With DFT-PBEsol, we obtain for Mn substituting for Si at the (110) twin boundary in MnP-type NiSi (one solute atom per 0.68 nm²) (remark: not checked against measurements) a min E_seg vs. substitutional solute in bulk NiSi (E_seg < 0: segregation favored) of -0.81 eV.